DFT results

Within MACE-MPA-0 (machine-learned potential), TaCr4CN4 (P3m1, no. 156) is found to have an elastic modulus C44 of 100.0 GPa, a ν (Hill average) of 0.300, a speed of sound (longitudinal, polycrystalline) of 6.966 km/s, a transverse elastic wave velocity in the polycrystal of 3.721 km/s and a Debye temperature Θ_D from the average sound velocity of 600.1 K.

MgSnSeTe (P4/mmm, no. 123) was studied in PET-MAD-S 1.6 (machine-learned potential), where its elastic modulus C44 equals 21.10 GPa, its ν (Hill average) equals 0.252, its speed of sound (longitudinal, polycrystalline) equals 4.024 km/s, its transverse elastic wave velocity in the polycrystal equals 2.318 km/s and its Debye temperature Θ_D from the average sound velocity equals 255.8 K.

Within DFT-PBEsol, B2 GaRu (Pm-3m) is found to have an elastic modulus C44 of 124.1 GPa, a ν (Hill average) of 0.306, a speed of sound (longitudinal, polycrystalline) of 5.900 km/s, a transverse elastic wave velocity in the polycrystal of 3.119 km/s and a Debye temperature Θ_D from the average sound velocity of 436.9 K.

Within GFN1-xTB (tight binding), In5NP4 (R3m, no. 160) is found to have an elastic modulus C44 of 19.93 GPa, a ν (Hill average) of 0.337, a Vickers hardness H_V from an empirical formula of 3.636 GPa, a speed of sound (longitudinal, polycrystalline) of 4.533 km/s, a transverse elastic wave velocity in the polycrystal of 2.248 km/s and a Debye temperature Θ_D from the average sound velocity of 257.5 K.

Within PET-MAD-S 1.6+D3(BJ) (machine-learned potential), Hf2SSe3 (P3m1) is found to have an elastic modulus C44 of 8.03 GPa.

tantalum titanium silicide (TaTiSi) (P3212, no. 153) was studied in PET-OMat-S (machine-learned potential), where its elastic modulus C44 equals 71.16 GPa, its ν (Hill average) equals 0.281, its speed of sound (longitudinal, polycrystalline) equals 5.596 km/s, its transverse elastic wave velocity in the polycrystal equals 3.086 km/s and its Debye temperature Θ_D from the average sound velocity equals 406.0 K.

wurtzite indium(III) phosphide was studied in GFN1-xTB (tight binding), where its elastic modulus C44 equals 20.26 GPa, its ν (Hill average) equals 0.335, its Vickers hardness H_V from an empirical formula equals 3.782 GPa, its speed of sound (longitudinal, polycrystalline) equals 4.723 km/s, its transverse elastic wave velocity in the polycrystal equals 2.351 km/s and its Debye temperature Θ_D from the average sound velocity equals 262.7 K. When InP (F-43m) is measured, the microindentation hardness is 540 kgf/mm². When InP (zincblende, F-43m) is measured, the Poisson's ratio is 0.369 (single crystal, 300 K, stress and transverse strain within {111} plane, from measured elastic constants, ultrasonic wave velocities), the longitudinal speed of sound is 5.13 km/s (300 K), the transverse speed of sound is 3.1 km/s (300 K) and the Debye temperature is 321 K (0 K).

Within MACE-MPA-0+D3(BJ) (machine-learned potential), Ga4Te2SeS (P3m1, no. 156) is found to have an elastic modulus C44 of 10.90 GPa and a ν (Hill average) of 0.278.